Simulation summary

| compound | space group | case | method | result |
|---|---|---|---|---|
| MoWNbS₆ | #8 | nanosheet, 2 layers | rev-vdW-DF2 | D(E) averaged from about 0.2 eV below to about 0.2 eV above E_F 0.388 states/eV per atom |
| PtS₂ | - | point defect S_Pt⁰ in a sheet, under +2% of biaxial strain in its plane, 36-atom cell | HSE06 | electron affinity χ 4.60 eV |